Relaxed structures from a DFT study of these cases:
- N on O's site with added H near the interface of amorphous Al2O3 on β-Ga2O3(-201)
- N on O's site near the interface of amorphous Al2O3 on β-Ga2O3(-201)

They can include metastable forms and reference structures, such as a clean host or a free molecule. Learned potentials proposed many of the starting structures, and made any amorphous part.

A periodic cell (Al48Ga60NO161, charge +2, net moment 1 μB), relaxed in r2SCAN:
270
Lattice="10.5862 0 0 0.3246 10.5813 0 0 0 25.3893" pbc="T T T"
Al 0.473 9.924 0.02
Ga 5.986 8.669 0.124
Ga 3.7 6.645 0.199
Ga 9.902 2.246 0.339
Ga 7.848 0.129 0.413
Ga 1.71 4.224 0.432
O 3.396 4.846 0.827
O 5.464 6.931 0.795
O 7.617 9.067 1.049
O 1.007 2.666 1.1
O 0.414 5.502 1.072
O 4.779 9.934 1.106
O 9.611 0.458 1.185
O 3.898 1.899 1.235
O 6.234 4.005 1.151
O 8.409 6.124 1.162
O 6.672 1.413 1.271
O 2.638 7.67 1.282
O 10.515 8.472 1.3
O 1.871 10.417 1.313
O 8.857 3.371 1.427
Ga 6.484 5.869 2.008
Ga 4.363 3.749 2.073
Ga 2.109 1.588 2.221
Ga 1.066 7.16 2.221
Ga 8.722 7.999 2.161
Ga 3.236 9.255 2.151
Ga 5.096 0.77 2.394
Ga 7.301 2.886 2.459
Ga 9.419 4.931 2.466
Ga 10.884 10.091 2.615
O 4.973 5.283 3.141
O 2.806 3.186 3.19
O 7.157 7.335 3.162
O 3.348 0.371 3.297
O 5.532 2.511 3.317
O 9.928 6.694 3.254
O 7.698 4.623 3.354
O 2.095 6.019 3.437
O 4.307 8.176 3.429
O 1.53 8.809 3.393
O 9.307 9.408 3.446
O 0.671 1.053 3.501
O 6.468 10.244 3.516
O 8.345 1.764 3.608
O 10.552 3.931 3.588
Ga 3.811 6.479 3.937
Ga 6.016 8.513 3.986
Ga 7.835 0.072 4.082
Ga 10.044 2.254 4.105
Ga 1.695 4.343 4.068
Ga 3.235 0.512 5.139
Ga 5.408 2.637 5.147
Ga 9.795 6.859 5.11
Ga 7.588 4.767 5.188
Ga 1.441 8.924 5.22
O 4.926 0.962 5.736
O 7.091 3.085 5.764
O 9.286 5.199 5.75
O 0.877 7.269 5.754
O 3.107 9.432 5.769
O 7.762 0.201 5.926
O 1.537 4.475 5.949
O 3.693 6.585 5.869
O 5.893 8.688 5.891
O 2.149 1.704 6.027
O 9.93 2.387 5.974
O 4.294 3.795 6.021
O 6.447 5.949 5.967
O 8.651 8.019 5.957
O 10.876 10.14 5.978
Ga 8.204 1.983 6.881
Ga 4.88 5.393 6.936
Ga 4.127 8.345 6.942
Ga 9.293 9.558 6.928
Ga 6.312 10.404 6.877
Ga 0.574 1.11 6.964
Ga 2.719 3.258 7.011
Ga 10.328 4.14 6.974
Ga 1.931 6.223 6.951
Ga 7.095 7.475 6.958
O 9.385 0.748 7.922
O 6.688 1.325 7.891
O 0.952 2.899 8.003
O 8.752 3.539 8.035
O 3.132 5.011 8.012
O 0.379 5.652 8.021
O 5.294 7.111 7.979
O 2.56 7.77 7.968
O 7.481 9.21 7.983
O 4.774 9.887 8.005
O 8.111 6.439 8.249
O 10.296 8.545 8.235
O 1.592 0.089 8.269
O 3.823 2.22 8.346
O 5.929 4.34 8.251
Ga 5.584 2.587 8.477
Ga 3.304 0.505 8.788
Ga 7.626 4.781 8.816
Ga 9.816 6.864 8.78
Ga 1.42 8.968 8.752
Ga 9.147 0.903 9.726
Ga 0.729 3.07 9.838
Ga 5.149 7.25 9.827
Ga 7.26 9.431 9.828
Ga 2.98 5.137 9.869
O 6.587 2.492 10.291
O 0.189 1.401 10.421
N 7.964 2.354 10.417
O 2.456 3.449 10.418
O 4.693 5.558 10.442
O 6.805 7.755 10.441
O 8.951 9.879 10.418
O 10.194 4.294 10.63
O 3.95 8.421 10.596
O 1.221 9.11 10.623
O 5.771 0.032 10.698
O 3.078 0.684 10.671
O 7.442 5.007 10.711
O 1.826 6.336 10.661
O 9.658 7.036 10.657
Ga 1.261 0.266 11.597
Ga 10.045 8.764 11.629
Ga 4.548 9.927 11.614
Ga 8.654 3.796 11.71
Ga 0.254 5.811 11.688
Ga 7.878 6.718 11.685
Ga 2.405 7.871 11.674
Ga 3.265 2.409 11.784
Ga 5.72 4.712 11.825
Ga 6.288 1.463 11.961
O 4.106 3.956 12.538
O 10.661 10.278 12.629
O 1.806 1.784 12.699
O 6.812 3.305 12.742
O 8.516 8.213 12.666
O 2.833 9.616 12.662
O 7.524 0.444 12.826
O 4.602 1.295 12.758
O 9.615 2.594 12.808
O 1.285 4.667 12.824
O 9.092 5.451 12.777
O 6.332 6.177 12.783
O 0.668 7.544 12.778
O 3.459 6.834 12.925
O 5.639 8.963 12.857
Ga 9.219 0.902 13.387
Ga 0.693 3.054 13.432
Ga 2.94 5.155 13.451
Ga 5.102 7.343 13.532
Ga 7.343 9.342 13.455
Al 2.723 9.766 14.443
Al 4.596 1.234 14.618
Al 6.843 3.409 14.588
Al 9.089 5.548 14.614
Al 0.524 7.671 14.614
O 4.384 10.17 14.924
O 6.254 1.765 14.955
O 8.51 3.916 15.039
O 1.23 0.287 15.14
O 10.737 5.996 15.1
O 9.039 0.999 15.195
O 0.665 2.955 15.238
O 5.615 4.567 15.206
O 2.841 5.058 15.246
O 2.124 8.265 15.164
O 7.959 6.724 15.319
O 7.216 9.521 15.271
O 3.452 2.352 15.37
O 5.273 7.406 15.358
O 9.937 8.783 15.402
Al 1.777 1.744 16.039
Al 6.392 6.109 15.955
Al 7.251 0.712 16.143
Al 4.011 3.932 16.127
Al 9.586 2.781 16.236
Al 5.508 9.084 16.204
Al 10.452 10.38 16.195
Al 1.312 5.188 16.46
Al 8.421 8.315 16.458
O 5.561 0.189 17.018
O 7.899 2.332 16.994
Al 2.295 8.344 16.991
O 0.056 1.414 17.132
O 10.433 4.211 17.195
O 1.453 6.811 17.33
O 3.904 9.087 17.267
O 8.666 10.245 17.255
O 2.62 4.218 17.432
O 6.907 5.263 17.4
O 6.708 8.115 17.355
O 0.994 9.502 17.45
O 2.548 1.07 17.557
O 5.059 3.527 17.66
O 9.274 7.202 17.708
Al 4.035 0.176 17.936
Al 6.938 3.416 18.105
Al 1.019 0.462 18.314
Al 8.195 5.936 18.38
Al 3.782 4.126 18.737
Al 0.297 7.413 18.708
Al 7.77 0.51 18.876
Al 10.192 4.097 18.938
O 8.436 4.24 18.988
O 6.609 1.897 19.148
Al 6.6 8.257 19.142
O 10.675 5.741 19.561
O 2.082 7.9 19.604
O 4.35 0.444 19.672
O 4.159 5.567 19.661
O 7.463 6.794 19.733
O 4.897 8.34 19.716
O 7.524 9.614 19.737
O 0.456 2.857 19.848
O 9.145 0.676 19.896
O 10.283 8.579 19.929
O 1.161 0.16 19.969
O 3.47 2.932 19.994
Al 3.584 7.176 20.128
Al 5.201 2.06 20.279
Al 1.927 3.056 20.822
Al 4.401 9.711 20.806
Al 10.525 1.259 20.924
O 5.806 3.712 20.948
Al 1.221 9.09 20.858
Al 9.051 9.582 20.895
Al 5.022 5.292 21.337
Al 0.318 5.812 21.312
Al 7.979 6.478 21.408
O 1.655 4.647 21.667
O 9.237 5.223 21.841
O 4.077 6.851 21.808
O 2.905 9.407 21.769
O 8.643 8.013 21.935
O 10.595 10.222 21.933
O 5.399 1.463 21.971
O 1.566 1.81 21.955
O 0.908 7.316 21.997
O 6.399 6.223 22.084
O 5.533 9.306 22.093
O 9.496 2.194 22.24
O 8.142 10.537 22.325
Al 6.157 0.056 22.749
Al 5.608 3.125 22.754
O 4.288 4.391 22.757
Al 5.481 7.628 22.831
Al 8.896 3.72 22.898
Al 9.258 0.635 23.223
Al 2.648 4.744 23.164
O 7.196 3.687 23.48
Al 3.109 9.39 23.559
Al 1.745 1.702 23.677
Al 0.987 7.355 23.733
Al 8.63 8.272 23.684
O 6.92 7.948 23.997
O 3.061 0.513 24.099
O 2.07 3.389 24.15
O 2.195 6.11 24.219
O 9.874 7.024 24.239
O 4.271 8.134 24.197
O 1.533 8.936 24.264
O 0.245 1.014 24.365
O 5.275 2.407 24.404
O 9.761 4.122 24.414
O 9.413 9.714 24.412
O 6.207 10.486 24.508
O 8.27 1.663 24.684
Al 4.494 0.961 25.132
Al 6.827 2.866 25.127
Al 9.598 5.639 25.291

A periodic cell (Al48Ga60NO161, charge +1, net moment 2 μB), relaxed in r2SCAN:
270
Lattice="10.5862 0 0 0.3246 10.5813 0 0 0 25.3893" pbc="T T T"
Al 0.443 9.937 0.03
Ga 5.948 8.683 0.133
Ga 3.661 6.662 0.226
Ga 9.861 2.254 0.346
Ga 7.805 0.148 0.421
Ga 1.68 4.228 0.465
O 3.368 4.858 0.811
O 5.43 6.944 0.78
O 7.599 9.069 1.017
O 0.972 2.656 1.072
O 0.389 5.508 1.07
O 4.751 9.959 1.098
O 9.574 0.468 1.162
O 3.869 1.914 1.241
O 6.188 4.025 1.163
O 8.377 6.132 1.159
O 6.64 1.443 1.254
O 2.589 7.702 1.274
O 10.475 8.494 1.298
O 1.833 10.432 1.307
O 8.787 3.392 1.385
Ga 6.442 5.886 2.021
Ga 4.33 3.765 2.089
Ga 2.065 1.601 2.236
Ga 1.028 7.191 2.248
Ga 8.679 8.025 2.186
Ga 3.198 9.277 2.17
Ga 5.053 0.796 2.426
Ga 7.258 2.902 2.487
Ga 9.368 4.95 2.482
Ga 10.831 10.115 2.629
O 2.746 3.218 3.149
O 4.928 5.311 3.125
O 7.108 7.362 3.145
O 3.305 0.385 3.299
O 5.495 2.524 3.335
O 9.886 6.718 3.257
O 7.659 4.636 3.358
O 2.066 6.031 3.419
O 4.28 8.186 3.408
O 1.481 8.833 3.4
O 9.245 9.451 3.442
O 0.615 1.08 3.479
O 6.449 10.252 3.497
O 8.321 1.764 3.587
O 10.514 3.926 3.556
Ga 3.776 6.497 3.959
Ga 5.978 8.534 4.016
Ga 1.649 4.362 4.072
Ga 7.783 0.103 4.155
Ga 10 2.267 4.152
Ga 9.756 6.878 5.135
Ga 3.197 0.519 5.162
Ga 5.376 2.649 5.197
Ga 7.558 4.769 5.211
Ga 1.387 8.949 5.245
O 4.9 0.957 5.718
O 7.076 3.08 5.748
O 9.266 5.201 5.728
O 0.855 7.272 5.733
O 3.073 9.426 5.744
O 4.22 3.844 5.933
O 1.49 4.487 5.933
O 6.409 5.967 5.937
O 3.666 6.606 5.862
O 8.608 8.058 5.936
O 5.864 8.711 5.896
O 7.684 0.263 5.993
O 2.061 1.719 5.953
O 9.868 2.394 5.996
O 10.795 10.166 5.957
Ga 4.851 5.386 6.935
Ga 4.104 8.352 6.943
Ga 0.51 1.129 6.972
Ga 8.109 2.026 7.009
Ga 2.676 3.254 6.97
Ga 10.289 4.141 6.994
Ga 1.901 6.231 6.958
Ga 7.055 7.494 6.953
Ga 9.242 9.583 6.972
Ga 6.261 10.485 6.98
O 9.336 0.76 7.974
O 6.557 1.452 8.02
O 0.917 2.897 7.992
O 8.725 3.565 8.029
O 3.11 5.021 7.983
O 0.352 5.658 8.004
O 5.285 7.125 7.972
O 2.535 7.774 7.955
O 7.469 9.232 7.986
O 4.721 9.892 7.978
O 1.55 0.056 8.203
O 3.72 2.188 8.197
O 5.892 4.327 8.199
O 8.093 6.432 8.205
O 10.283 8.519 8.207
Ga 3.242 0.504 8.76
Ga 5.393 2.657 8.777
Ga 7.572 4.778 8.794
Ga 9.786 6.85 8.793
Ga 1.393 8.955 8.77
Ga 9.246 0.87 9.821
Ga 5.186 7.247 9.839
Ga 7.366 9.36 9.85
Ga 0.796 3.039 9.853
Ga 2.994 5.148 9.852
O 0.348 1.337 10.397
O 2.499 3.467 10.403
O 4.683 5.584 10.437
O 6.873 7.685 10.425
O 9.069 9.777 10.404
O 3.136 0.635 10.622
O 5.293 2.782 10.642
O 10.245 4.251 10.631
O 4.016 8.431 10.61
O 1.274 9.085 10.632
O 6.186 10.547 10.605
N 8.081 2.085 10.664
O 7.473 4.909 10.663
O 1.844 6.338 10.655
O 9.679 6.984 10.661
Ga 1.375 0.273 11.626
Ga 6.467 1.515 11.627
Ga 4.65 9.969 11.608
Ga 3.539 2.414 11.652
Ga 8.684 3.685 11.654
Ga 5.71 4.531 11.716
Ga 0.281 5.764 11.673
Ga 7.9 6.634 11.706
Ga 2.473 7.865 11.651
Ga 10.103 8.727 11.662
O 2.004 1.803 12.649
O 10.727 10.278 12.636
O 4.751 1.176 12.702
O 4.135 3.953 12.671
O 6.337 6.074 12.713
O 8.544 8.169 12.672
O 2.9 9.611 12.668
O 7.53 0.453 12.844
O 9.719 2.582 12.843
O 6.924 3.329 12.756
O 9.127 5.409 12.775
O 0.702 7.529 12.777
O 5.683 8.921 12.846
O 1.305 4.684 12.862
O 3.47 6.849 12.952
Ga 9.236 0.895 13.34
Ga 0.835 3.001 13.383
Ga 7.377 9.35 13.399
Ga 2.978 5.151 13.453
Ga 5.168 7.273 13.462
Al 2.825 9.736 14.433
Al 4.689 1.226 14.496
Al 6.895 3.391 14.536
Al 9.155 5.487 14.596
Al 0.586 7.636 14.583
O 6.312 1.763 15.008
O 4.479 10.175 14.966
O 8.555 3.869 15.104
O 0.204 5.975 15.122
O 2.189 8.237 15.149
O 1.322 0.242 15.158
O 9.102 0.976 15.186
O 0.753 2.914 15.22
O 5.675 4.532 15.232
O 2.895 5.054 15.266
O 8.032 6.674 15.324
O 5.349 7.38 15.313
O 7.284 9.496 15.252
O 3.55 2.316 15.352
O 10.015 8.75 15.393
Al 6.444 6.077 15.926
Al 1.89 1.726 15.992
Al 7.353 0.667 16.066
Al 4.08 3.903 16.097
Al 9.665 2.732 16.218
Al 5.593 9.051 16.161
Al 10.536 10.349 16.153
Al 1.38 5.159 16.438
Al 8.486 8.28 16.409
Al 2.372 8.305 16.944
O 5.72 0.121 17.127
O 0.12 1.368 17.127
O 7.983 2.217 17.102
O 10.503 4.174 17.194
O 8.753 10.178 17.227
O 6.764 8.069 17.336
O 3.975 9.056 17.258
O 2.674 4.166 17.425
O 6.936 5.248 17.403
O 1.537 6.783 17.353
O 2.637 1.043 17.543
O 1.066 9.444 17.462
O 5.117 3.486 17.698
O 9.328 7.196 17.704
Al 4.125 0.144 17.911
Al 6.993 3.409 18.097
Al 1.116 0.431 18.254
Al 8.218 5.951 18.364
Al 7.703 0.495 18.711
Al 3.82 4.111 18.729
Al 0.342 7.442 18.672
Al 10.228 4.125 18.922
O 8.474 4.258 18.987
Al 6.611 8.258 19.105
O 6.653 1.904 19.219
O 10.697 5.775 19.563
O 2.064 7.924 19.648
O 4.361 0.45 19.667
O 4.154 5.568 19.661
O 7.484 6.811 19.725
O 4.906 8.341 19.708
O 7.541 9.628 19.699
O 1.06 0.203 19.937
O 9.111 0.747 19.854
O 0.456 2.9 19.889
O 10.251 8.636 19.91
O 3.475 2.944 20.014
Al 3.581 7.181 20.113
Al 5.199 2.075 20.296
Al 1.939 3.104 20.841
Al 4.405 9.715 20.796
Al 1.196 9.104 20.881
Al 8.986 9.555 20.926
Al 10.56 1.323 20.959
O 5.8 3.725 20.972
Al 5.005 5.304 21.34
Al 0.308 5.835 21.314
Al 7.96 6.486 21.402
O 1.652 4.686 21.687
O 9.223 5.243 21.838
O 4.059 6.873 21.799
O 2.886 9.463 21.756
O 10.555 10.261 21.901
O 5.366 1.482 21.986
O 1.554 1.839 21.964
O 0.857 7.365 21.995
O 8.614 8.026 21.952
O 6.379 6.244 22.073
O 5.532 9.319 22.082
O 9.455 2.211 22.204
O 7.788 0.001 22.276
Al 6.132 0.078 22.753
Al 5.588 3.143 22.778
O 4.269 4.413 22.765
Al 5.456 7.645 22.834
Al 8.866 3.745 22.897
Al 9.223 0.649 23.227
Al 2.636 4.772 23.193
O 7.176 3.71 23.495
Al 3.085 9.422 23.56
Al 1.727 1.727 23.701
Al 0.958 7.38 23.741
Al 8.601 8.254 23.721
O 6.888 7.952 23.998
O 3.043 0.54 24.104
O 2.046 3.414 24.158
O 2.178 6.154 24.208
O 9.851 7.02 24.244
O 4.245 8.171 24.183
O 1.501 8.968 24.247
O 0.212 1.03 24.339
O 5.259 2.421 24.416
O 9.747 4.132 24.396
O 9.386 9.719 24.381
O 6.191 10.499 24.502
O 8.242 1.661 24.655
Al 4.48 0.972 25.158
Al 6.808 2.884 25.162
Al 9.573 5.633 25.305

A periodic cell (Al48Ga60NO161, charge +1), relaxed in r2SCAN:
270
Lattice="10.5862 0 0 0.3246 10.5813 0 0 0 25.3893" pbc="T T T"
Al 0.47 9.931 0.023
Ga 5.981 8.678 0.125
Ga 3.693 6.654 0.208
Ga 9.895 2.253 0.341
Ga 7.843 0.14 0.415
Ga 1.703 4.232 0.439
O 3.391 4.853 0.825
O 5.46 6.939 0.79
O 7.616 9.075 1.04
O 0.999 2.67 1.094
O 0.41 5.51 1.071
O 4.774 9.945 1.104
O 9.606 0.466 1.182
O 3.891 1.907 1.235
O 6.224 4.016 1.152
O 8.404 6.134 1.159
O 6.666 1.427 1.265
O 2.629 7.683 1.284
O 10.509 8.482 1.301
O 1.864 10.425 1.313
O 8.84 3.383 1.414
Ga 6.476 5.878 2.014
Ga 4.356 3.758 2.079
Ga 2.099 1.598 2.225
Ga 1.058 7.174 2.233
Ga 8.714 8.011 2.166
Ga 3.23 9.267 2.16
Ga 5.085 0.784 2.403
Ga 7.291 2.897 2.466
Ga 9.408 4.942 2.469
Ga 10.873 10.103 2.619
O 4.96 5.299 3.135
O 2.789 3.2 3.18
O 7.146 7.352 3.154
O 3.336 0.381 3.297
O 5.522 2.523 3.317
O 7.687 4.637 3.348
O 9.918 6.707 3.254
O 2.088 6.025 3.432
O 4.302 8.184 3.422
O 1.516 8.822 3.402
O 9.294 9.425 3.443
O 0.659 1.065 3.498
O 6.466 10.25 3.505
O 8.344 1.767 3.593
O 10.544 3.933 3.576
Ga 3.801 6.49 3.945
Ga 6.008 8.524 3.998
Ga 7.823 0.085 4.098
Ga 10.034 2.262 4.121
Ga 1.683 4.352 4.076
Ga 3.214 0.527 5.146
Ga 9.779 6.877 5.118
Ga 5.391 2.655 5.158
Ga 7.573 4.786 5.189
Ga 1.417 8.945 5.236
O 4.912 0.973 5.717
O 7.086 3.096 5.734
O 9.277 5.209 5.734
O 0.868 7.279 5.747
O 3.092 9.442 5.761
O 7.739 0.225 5.935
O 1.514 4.487 5.947
O 6.424 5.991 5.915
O 3.675 6.605 5.866
O 8.636 8.045 5.946
O 5.879 8.713 5.891
O 2.118 1.718 6.016
O 9.91 2.396 5.979
O 4.253 3.831 5.966
O 10.85 10.162 5.992
Ga 8.173 2.01 6.905
Ga 4.87 5.409 6.912
Ga 4.112 8.363 6.949
Ga 6.292 10.439 6.896
Ga 0.544 1.133 6.99
Ga 2.707 3.27 7.004
Ga 10.305 4.151 6.984
Ga 1.914 6.235 6.961
Ga 7.08 7.489 6.952
Ga 9.266 9.583 6.953
O 6.647 1.369 7.895
O 9.342 0.773 7.955
O 0.935 2.905 8.007
O 8.738 3.556 8.02
O 3.115 5.02 8.005
O 0.361 5.664 8.013
O 5.283 7.129 7.971
O 2.538 7.79 7.959
O 7.471 9.221 7.977
O 4.751 9.908 7.987
O 5.931 4.37 8.154
O 8.1 6.436 8.221
O 10.281 8.547 8.228
O 1.578 0.103 8.266
O 3.806 2.236 8.301
Ga 5.562 2.634 8.556
Ga 3.293 0.53 8.778
Ga 7.603 4.777 8.816
Ga 9.795 6.867 8.781
Ga 1.398 8.985 8.756
Ga 9.024 0.982 9.765
Ga 5.156 7.22 9.833
Ga 7.29 9.386 9.831
Ga 0.721 3.04 9.853
Ga 2.979 5.11 9.872
O 6.304 2.721 10.31
O 0.138 1.384 10.423
O 2.459 3.417 10.412
O 4.702 5.518 10.418
O 6.821 7.715 10.428
O 8.965 9.873 10.419
N 7.777 2.214 10.647
O 10.182 4.259 10.639
O 3.965 8.398 10.601
O 1.229 9.1 10.623
O 3.086 0.668 10.655
O 7.479 5.015 10.692
O 1.826 6.31 10.664
O 9.667 7.026 10.652
O 6.117 10.563 10.658
Ga 1.251 0.258 11.588
Ga 10.042 8.754 11.626
Ga 4.576 9.921 11.608
Ga 8.608 3.72 11.688
Ga 0.239 5.777 11.686
Ga 7.882 6.677 11.695
Ga 2.411 7.854 11.668
Ga 6.44 1.402 11.837
Ga 3.319 2.372 11.771
Ga 5.751 4.627 11.783
O 4.109 3.933 12.532
O 10.671 10.255 12.643
O 4.694 1.275 12.704
O 1.834 1.765 12.682
O 6.316 6.143 12.747
O 8.522 8.175 12.669
O 2.852 9.61 12.653
O 9.615 2.56 12.82
O 6.843 3.368 12.801
O 1.281 4.645 12.827
O 9.104 5.426 12.782
O 0.675 7.532 12.771
O 7.505 0.381 12.944
O 3.448 6.814 12.928
O 5.641 8.928 12.859
Ga 9.209 0.869 13.395
Ga 0.7 3.021 13.415
Ga 2.946 5.123 13.434
Ga 5.104 7.298 13.512
Ga 7.34 9.279 13.477
Al 2.759 9.76 14.431
Al 4.641 1.24 14.552
Al 6.858 3.419 14.596
Al 9.107 5.525 14.611
Al 0.542 7.661 14.596
O 4.419 10.183 14.922
O 6.273 1.777 15.003
O 1.261 0.268 15.144
O 8.529 3.901 15.085
O 10.754 5.99 15.105
O 2.146 8.257 15.15
O 9.064 0.992 15.213
O 0.689 2.933 15.229
O 5.625 4.571 15.231
O 2.852 5.041 15.236
O 3.486 2.34 15.345
O 7.978 6.705 15.324
O 5.287 7.397 15.346
O 7.234 9.481 15.296
O 9.961 8.77 15.402
Al 1.816 1.732 16.019
Al 6.404 6.112 15.969
Al 7.279 0.695 16.141
Al 4.035 3.921 16.115
Al 9.613 2.757 16.238
Al 5.533 9.071 16.196
Al 10.475 10.367 16.197
Al 1.335 5.178 16.447
Al 8.44 8.304 16.453
O 7.94 2.289 17.05
Al 2.318 8.332 16.966
O 5.609 0.152 17.055
O 0.087 1.397 17.137
O 10.466 4.195 17.196
O 1.483 6.802 17.332
O 3.924 9.077 17.259
O 8.695 10.216 17.255
O 2.645 4.21 17.426
O 6.92 5.25 17.411
O 6.718 8.072 17.356
O 2.582 1.063 17.549
O 1.021 9.482 17.453
O 5.077 3.51 17.669
O 9.294 7.194 17.712
Al 4.066 0.165 17.93
Al 6.957 3.407 18.111
Al 1.058 0.449 18.302
Al 8.207 5.935 18.382
Al 3.8 4.12 18.732
Al 0.319 7.417 18.701
Al 7.78 0.521 18.854
Al 10.211 4.1 18.932
O 8.457 4.244 18.996
Al 6.611 8.257 19.136
O 6.616 1.901 19.17
O 10.696 5.743 19.561
O 2.09 7.898 19.618
O 4.354 0.444 19.674
O 4.17 5.564 19.663
O 7.473 6.796 19.736
O 4.906 8.339 19.716
O 7.532 9.619 19.725
O 9.144 0.678 19.898
O 0.464 2.862 19.857
O 10.292 8.58 19.928
O 1.167 0.164 19.964
O 3.478 2.936 20
Al 3.595 7.173 20.124
Al 5.204 2.061 20.283
Al 1.934 3.061 20.826
Al 4.405 9.711 20.804
Al 10.528 1.264 20.914
Al 1.226 9.094 20.857
Al 9.054 9.591 20.883
O 5.81 3.715 20.961
Al 5.027 5.294 21.341
Al 0.325 5.817 21.311
Al 7.985 6.485 21.409
O 1.662 4.652 21.673
O 9.242 5.23 21.842
O 4.084 6.854 21.807
O 2.909 9.415 21.772
O 8.645 8.022 21.934
O 10.6 10.229 21.929
O 5.396 1.468 21.977
O 1.572 1.814 21.959
O 0.908 7.321 22.002
O 6.404 6.229 22.086
O 5.539 9.31 22.09
O 9.499 2.2 22.239
O 8.144 10.543 22.324
Al 6.159 0.061 22.749
Al 5.61 3.129 22.76
O 4.291 4.399 22.765
Al 5.483 7.634 22.832
Al 8.897 3.726 22.898
Al 9.262 0.64 23.219
Al 2.651 4.751 23.171
O 7.198 3.695 23.486
Al 3.108 9.399 23.561
Al 1.745 1.709 23.68
Al 0.985 7.362 23.736
Al 8.63 8.281 23.683
O 6.92 7.955 23.997
O 3.061 0.52 24.102
O 2.069 3.396 24.154
O 2.196 6.121 24.22
O 9.872 7.032 24.241
O 4.27 8.145 24.195
O 1.531 8.943 24.265
O 0.244 1.02 24.363
O 5.276 2.413 24.408
O 9.763 4.132 24.41
O 9.416 9.721 24.409
O 6.205 10.492 24.506
O 8.268 1.667 24.68
Al 4.494 0.966 25.139
Al 6.827 2.874 25.137
Al 9.594 5.646 25.293
